First-principles data

PrRbS2 in R-3m, P_S defect by the study of a defect (r2SCAN+rVV10, against HSE06's band edges, with one trapped carrier's self-interaction removed) -> defect capture barrier Eb (classical) 0.57 eV, energy of the luminescence band maximum 1.07 eV